Within r²SCAN+rVV10, B on S's site in 2H-WS2 (P63/mmc) is found to have a Bader charge of the B atom (defect charge 0) of -0.41 e and a Bader charge of the B atom (defect charge -1) of -0.44 e.